Computed values

freestanding (001)-oriented Hf₀.₅Zr₀.₅O₂ thin film 6 cation layers thick, cut from the ferroelectric orthorhombic Pca2_1 phase, polar axis: c, ordering: alternate Hf and Zr planes, cell area: 26 Å², adsorbed per face: 2 H₂O/cell, positive-to-negative face transfer: 1 H⁺/cell / LDA on r²SCAN+rVV10 geometries (remark: not checked against measurements; rough, as the bare film leaves this phase) / reaction energy ΔE_rxn for H₂O uptake (per cell, bare-film reference, negative if downhill) -8.328 eV
freestanding (001)-oriented ZrO₂ thin film 2 cation layers thick, cut from the ferroelectric orthorhombic Pca2_1 phase, polar axis [001], coverage of 2 H₂O per 27 Å² on each face, with 1 H⁺ per 27 Å² shifted from the positive face to the negative face / HSE06 on r²SCAN+rVV10 geometries (remark: not checked against measurements; rough, as the bare film leaves this phase) / reaction energy ΔE_rxn for H₂O uptake (per cell, bare-film reference, negative if downhill) -4.203 eV
a free-standing (001) film of 12 cation layers cut from polar orthorhombic (Pca21) HfO2, polar axis c, with 1 × (F⁻ added on the positive face and O replaced by F on the negative face) per 26 Å² cell / PBEsol on r²SCAN+rVV10 geometries (remark: not checked against measurements; rough, as the bare film leaves this phase) / formation energy per surface charge pair from the bare film and HF, with H₂O as byproduct (negative values are favorable) -1.795 eV